{"compound": "tetragonal CsSrF3", "space_group": "P4/mbm", "system": "neutral Sr-on-Cs antisite defect, 40-atom cell, from the pure elements", "method": "optPBE-vdW", "remark": "doubtful: it includes the strain energy of another functional's geometry", "defect formation energy [eV]": 1.00}
{"compound": "NiC4N2H8O4", "space_group": "C2/m", "system": "F substituting for O, 1 in 8", "method": "r2SCAN+rVV10", "a-axis lattice constant [angstrom]": 7.464, "b-axis length [angstrom]": 8.223, "c lattice constant [angstrom]": 5.396, "mean shortest interatomic distance from the doping site [angstrom]": 1.416, "change in average atomic volume [%]": 0.457}
{"compound": "rhombohedral V5Al2C3", "space_group": "R-3m", "system": "neutral missing vanadium atom (site 3 of 3), 40-atom cell, from the pure elements", "method": "PET-OMAD-S (machine-learned potential)", "defect formation energy [eV]": 3.40}
{"compound": "Y2V2O7", "space_group": "Fd-3m", "system": "Sc substituting for V, 1 in 8", "method": "r²SCAN", "a-axis lattice constant [angstrom]": 10.03, "mean dopant–neighbour distance over the 6 closest atoms [angstrom]": 2.071, "change in average atomic volume [%]": 1.130}